DFT results

[DFT-r2SCAN] copper magnesium tin sulfide (I-42m): net magnetization = 0.00 μ_B/atom
[DFT-r2SCAN] RuCaSi2 (P21/m): net magnetization = 0.00 μ_B/atom